Computed values

| compound | space group | case | functional | distance between the Ni-Al neighbours that the load stretches most (at 12.5% tensile strain) [Å] | distance between the Ni-Al neighbours that the load stretches most (at 15% tensile strain) [Å] | distance between the Ni-Al neighbours that the load stretches most (at 17.5% tensile strain) [Å] | distance between the Ni-Al neighbours that the load stretches most (at 20% tensile strain) [Å] | distance between the Ni-Al neighbours that the load stretches most (at 22.5% tensile strain) [Å] |
|---|---|---|---|---|---|---|---|---|
| Ni2Al3 | #164 | D513 structure, in tension along [10-10], other stresses relaxed | DFT (r2SCAN) | 2.672 | 2.726 | 2.774 | 2.829 | 2.873 |